SrNiIrCu (space group R3m, no. 160)
functional: DFT (r2SCAN)
resistivity times mean free path along worst axis: 94.5 ×10⁻¹⁶ Ω m²

NiHfON (space group P21/m)
functional: DFT (r2SCAN)
mean Bader charge (Ni): 0.28 e
mean Bader charge (Hf): 2.48 e
mean Bader charge (O): -1.29 e
mean Bader charge (N): -1.46 e

Ba2TeS (space group Pmmn, no. 59)
functional: r2SCAN+rVV10
bulk over shear modulus: 1.74
longitudinal sound speed: 3.75 km/s
transverse sound speed: 2.14 km/s
mean sound speed: 2.38 km/s
Debye temperature: 211 K
minimum lattice thermal conductivity: 0.40 W/(m K)

Sc3TiC2S2 (space group P3m1, no. 156)
functional: DFT (r2SCAN)
absorption of a small sphere in water (400 to 700 nm): 12 μm²/μm³
absorption of a small sphere in water (700 to 1350 nm): 3.9 μm²/μm³